Compound, Method, Remark, Result
"one Cr atom on free-standing monolayer h-BN with a single B vacancy, at 4% biaxial tension", rev-vdW-DF2 on r2SCAN+rVV10 geometries, not checked against measurements; leaving the opening costs more, out-of-plane migration barrier through the layer from the landing site 0.61 eV
V adatom on a free-standing 1H-MoS2 monolayer containing a single top-layer S vacancy, r2SCAN+rVV10, not checked against measurements, "energy barrier for penetration through the sheet from above, measured from the landing site 3.45 eV; permeation barrier through the sheet from the lower side, relative to the adsorption site where the atom lands 2.06 eV"
single Mo atom on unsupported pristine monolayer hexagonal BN at 4% equibiaxial tensile strain, RPBE on r2SCAN+rVV10 geometries, not checked against measurements; assumes that the spin changes freely, out-of-plane migration barrier through the layer from the landing site 4.41 eV
"single V atom on Se-deficient freestanding monolayer 1T-HfSe2, with a closest pair of Se atoms removed from the top and bottom surfaces", HSE06+rVV10 on r2SCAN+rVV10 geometries, not checked against measurements; the top is a crossing of two electronic states; the empty opening is metastable; assumes that the spin changes freely, out-of-plane migration barrier through the layer from the landing site 1.16 eV; penetration barrier through the sheet from the most stable site 1.24 eV
one Li atom on a freestanding ML h-BN membrane with a single B-site vacancy (V_B), r2SCAN+rVV10, not checked against measurements; leaving the opening costs more, out-of-plane migration barrier through the layer from the landing site 1.63 eV
one Al atom on free-standing monolayer h-BN with a four-atom hole (one N and its three neighbours) whose 6 rim atoms each carry one H, RPBE on r2SCAN+rVV10 geometries, not checked against measurements, out-of-plane migration barrier through the layer from the landing site 1.13 eV
one Ir atom on free-standing pristine monolayer 1T-PtS2, rev-vdW-DF2 on r2SCAN+rVV10 geometries, not checked against measurements; a trap on the path costs more to leave, out-of-plane migration barrier through the layer from the landing site 1.99 eV
Ag adatom on free-standing DV-graphene with 4 rim C atoms exchanged for O, RPBE on r2SCAN+rVV10 geometries, not checked against measurements, out-of-plane migration barrier through the layer from the landing site 2.27 eV